Calculations on a Ga atom (bonded to 4 O; 2.87 Å from the defect) at interstitial H (charge -1; as H on metal; nearest metals In at 1.7 Å, Ga at 1.9 Å, Ga at 2.9 Å, In at 3.4 Å and In at 3.5 Å) in InGaZnO4 in the amorphous state with r²SCAN (remark: not checked against measurements; a learned potential made the glass; usually not the lowest form at this charge; without the cell's charged background, about 0.2 eV higher per unit of positive charge; with the core hole its sign may differ) yield an initial-state chemical shift of the Ga 1s binding energy from its mean in the defect-free film of 0.04 eV and a change in the atom's initial-state Ga 1s binding energy on introducing the defect of -0.28 eV.

Calculations on a Ga atom (bonded to 5 O; 3.58 Å from the defect) at interstitial H (charge -1; as H on metal; nearest metals Ga at 1.5 Å, Ga at 1.9 Å, Ga at 2.9 Å, Ga at 3.2 Å and Ga at 3.3 Å) in amorphous Ga2O3 with r²SCAN (remark: not checked against measurements; a learned potential made the glass; usually not the lowest form at this charge; without the cell's charged background, about 0.2 eV higher per unit of positive charge; with the core hole its sign may differ) yield an initial-state chemical shift of the Ga 1s binding energy from its mean in the defect-free film of -0.04 eV and a change in the atom's initial-state Ga 1s binding energy on introducing the defect of -0.07 eV.